DFT results

2×1-reconstructed Ge(001), otherwise Cl-terminated, reaction BCl3(g) → BCl2* + Cl* (dissociative adsorption) at the two atoms of one dimer (bare Ge and bare Ge), surface supercell of 2.56 nm² / transition-state theory on HSE06-D3(BJ)//r²SCAN+rVV10 (remark: r2SCAN+rVV10 missed its lab check on barriers; a barrierless path may exist) / log10 of the rate of crossing the barrier in s⁻¹ (from the gas at 1 Torr, per free site, 500 °C) 4.3 / log10 of the rate constant of crossing the barrier in s⁻¹ (from the adsorbed state, 300 °C) 10.9 / log10 of the rate constant of crossing the barrier in s⁻¹ (from the adsorbed state, 400 °C) 11.0 / log10 of the rate constant of crossing the barrier in s⁻¹ (from the adsorbed state, 500 °C) 11.1
2×1-reconstructed Si(100) with each dimer atom terminated by one H, reaction Si-H* + VCl4 → Si-VCl3* + HCl (ligand exchange on a hydrogen-ended surface), surface supercell of 1.18 nm² / transition-state theory on HSE06-D3(BJ)//r²SCAN+rVV10 with a ωB97M-V cluster correction (remark: not checked against measurements) / log10 of the rate of crossing the barrier in s⁻¹ (from the gas at 1 Torr, per free site, 100 °C) -11.4 / log10 of the rate of crossing the barrier in s⁻¹ (from the gas at 1 Torr, per free site, 200 °C) -8.7 / log10 of the rate of crossing the barrier in s⁻¹ (from the gas at 1 Torr, per free site, 300 °C) -7.0 / log10 of the rate of crossing the barrier in s⁻¹ (from the gas at 1 Torr, per free site, 400 °C) -5.7 / log10 of the rate constant of crossing the barrier in s⁻¹ (from the adsorbed state, 100 °C) -5.4 / log10 of the rate constant of crossing the barrier in s⁻¹ (from the adsorbed state, 200 °C) -1.7
α-cristobalite SiO$_{2}$ (101) slab, OCH$_{3}$ coverage 4.9 nm⁻², etch step (*O)3Si(OCH3) + HCl(g) → (*O)3SiCl + CH3OH(g) (HCl replacing OCH3), in-plane cell area of 1.63 nm² / transition-state theory on rev-vdW-DF2//r²SCAN+rVV10 (remark: r2SCAN+rVV10 missed its lab check on barriers) / log10 of the rate of crossing the barrier in s⁻¹ (from the gas at 1 Torr, per free site, 25 °C) -15.9 / log10 of the rate of crossing the barrier in s⁻¹ (from the gas at 1 Torr, per free site, 250 °C) -8.2 / log10 of the rate of crossing the barrier in s⁻¹ (from the gas at 1 Torr, per free site, 600 °C) -4.0 / log10 of the rate constant of crossing the barrier in s⁻¹ (from the adsorbed state, 25 °C) -11.2 / log10 of the rate constant of crossing the barrier in s⁻¹ (from the adsorbed state, 250 °C) -1.4 / log10 of the rate constant of crossing the barrier in s⁻¹ (from the adsorbed state, 600 °C) 3.8